{"compound": "La2Zn6PbSi3", "space_group": "P-6m2", "method": "PET-OMat-S (machine-learned potential)", "remark": "doubtful: the cell and its end members may not have kept one structure", "energy relative to the composition-weighted average of LaZn3Si2 and LaZn3Pb2 in their P6/mmm forms [meV per atom]": 35.94}